DFT results

Calculations on double perovskite barium indium tantalate with r²SCAN (on a learned potential's structures, which DFT didn't relax again where its forces were small, with any size correction from that potential's own relaxations) yield a migration barrier for O by vacancies in all three directions of 1.25 eV.